Calculated properties

Ge-substituted brookite TiO$_2$ (5 Ge replacing Ti per 8 formula units), disorder modeled by one quasirandom supercell at zero stress
functional: DFT (LDA)
remark: the same calculation in r2SCAN+rVV10 missed its lab check; these methods wrongly put other TiO2 phases below rutile; the brookite cell's phonons weren't tested
relative energy (rutile = 0): 68.6 meV per formula unit

anatase TiO2 with 2 Sc for Ti and 1 O vacancy in 8 formula units, lowest arrangement found, stress-free
functional: r2SCAN+rVV10
remark: this method missed its lab check; the anatase cell is probably only metastable; the anatase cell is partly reconstructed; these methods wrongly put other TiO2 phases below rutile
relative energy (rutile = 0): -35.4 meV per formula unit

α-PbO$_2$-like TiO$_2$ with 1 Ti → Pb and 1 O vacancy per 16-formula-unit cell, most favorable arrangement found, no external stress
functional: r2SCAN+rVV10
remark: this method missed its lab check; the rutile cell is partly reconstructed; the rutile cell can't hold a distortion that may lower it; the α-PbO2-type cell is partly reconstructed; these methods wrongly put other TiO2 phases below rutile; the α-PbO2-type cell's phonons weren't tested
relative energy (rutile = 0): -59.8 meV per formula unit

α-PbO$_2$ form of TiO$_2$ co-doped on the Ti sublattice with 1 Al and 1 V per 8 formula units, most favorable arrangement found, no external stress
functional: DFT (LDA)
remark: the same calculation in r2SCAN+rVV10 missed its lab check; these methods wrongly put other TiO2 phases below rutile; the α-PbO2-type cell's phonons weren't tested
relative energy (rutile = 0): -36.8 meV per formula unit

brookite TiO2 with 1 Al for Ti and 1 P for Ti in 16 formula units, most favorable arrangement found, no external stress
functional: HSE06 on r2SCAN+rVV10 geometries
remark: the same calculation in r2SCAN+rVV10 missed its lab check; the rutile cell can't hold a distortion that may lower it; these methods wrongly put other TiO2 phases below rutile; the brookite cell's phonons weren't tested
relative energy (rutile = 0): -2.0 meV per formula unit

anatase TiO$_2$:Ge (1 Ge_Ti per 16 f.u.), no external stress
functional: DFT-PBEsol
remark: the same calculation in r2SCAN+rVV10 missed its lab check; these methods wrongly put other TiO2 phases below rutile
relative energy (rutile = 0): -50.0 meV per formula unit

anatase TiO2 with 2 Y for Ti and 1 O vacancy in 16 formula units, lowest arrangement found, stress-free
functional: r2SCAN+rVV10
remark: this method missed its lab check; the rutile cell is partly reconstructed; the rutile cell can't hold a distortion that may lower it; the anatase cell is probably only metastable; these methods wrongly put other TiO2 phases below rutile
relative energy (rutile = 0): 7.4 meV per formula unit

anatase TiO$_2$ co-doped with 2 Al substituting for Ti and 2 interstitial Li per 8 formula units, most favorable arrangement found, no external stress
functional: DFT (LDA)
remark: the same calculation in r2SCAN+rVV10 missed its lab check; these methods wrongly put other TiO2 phases below rutile
relative energy (rutile = 0): -93.0 meV per formula unit

brookite TiO2 with 4 Al for Ti and 4 Ta for Ti in 8 formula units, lowest arrangement found, stress-free
functional: DFT-PBEsol
remark: the same calculation in r2SCAN+rVV10 missed its lab check; these methods wrongly put other TiO2 phases below rutile; the brookite cell's phonons weren't tested
relative energy (rutile = 0): -28.2 meV per formula unit

α-PbO2-type TiO2 with 1 In for Ti and 1 V for Ti in 8 formula units, lowest arrangement found, stress-free
functional: DFT-PBEsol
remark: the same calculation in r2SCAN+rVV10 missed its lab check; these methods wrongly put other TiO2 phases below rutile; the α-PbO2-type cell's phonons weren't tested
relative energy (rutile = 0): -44.3 meV per formula unit

Lu-doped anatase TiO$_2$ with 2 Lu substituting for Ti and 1 oxygen vacancy per 12 formula units, most favorable arrangement found, no external stress
functional: HSE06 on r2SCAN+rVV10 geometries
remark: the same calculation in r2SCAN+rVV10 missed its lab check; the rutile cell can't hold a distortion that may lower it; these methods wrongly put other TiO2 phases below rutile
relative energy (rutile = 0): -99.0 meV per formula unit

α-PbO2-type TiO2 with 2 Ce for Ti in 8 formula units, one quasi-random cell, stress-free
functional: HSE06 on r2SCAN+rVV10 geometries
remark: the same calculation in r2SCAN+rVV10 missed its lab check; the rutile cell is partly reconstructed; the α-PbO2-type cell is partly reconstructed; these methods wrongly put other TiO2 phases below rutile; the α-PbO2-type cell's phonons weren't tested
relative energy (rutile = 0): -105.5 meV per formula unit

anatase TiO2 with 1 Te for Ti in 8 formula units, stress-free
functional: DFT-PBEsol
remark: the same calculation in r2SCAN+rVV10 missed its lab check; these methods wrongly put other TiO2 phases below rutile
relative energy (rutile = 0): -17.5 meV per formula unit

brookite-phase TiO$_2$ with 2 dysprosium substituted for titanium and 1 oxygen vacancy for every 16 formula units, most favorable arrangement found, no external stress
functional: r2SCAN+rVV10
remark: this method missed its lab check; the rutile cell is partly reconstructed; the rutile cell can't hold a distortion that may lower it; the brookite cell is partly reconstructed; these methods wrongly put other TiO2 phases below rutile; the brookite cell's phonons weren't tested
relative energy (rutile = 0): -25.7 meV per formula unit

8-formula-unit anatase TiO$_2$ cell containing 1 Sc_Ti and 1 F_O, most favorable arrangement found, no external stress
functional: DFT-PBEsol
remark: the same calculation in r2SCAN+rVV10 missed its lab check; these methods wrongly put other TiO2 phases below rutile
relative energy (rutile = 0): -40.3 meV per formula unit

anatase TiO2 with 2 Dy for Ti and 1 O vacancy in 8 formula units, lowest arrangement found, stress-free
functional: r2SCAN+rVV10
remark: this method missed its lab check; the anatase cell is probably only metastable; the anatase cell is partly reconstructed; these methods wrongly put other TiO2 phases below rutile
relative energy (rutile = 0): -74.3 meV per formula unit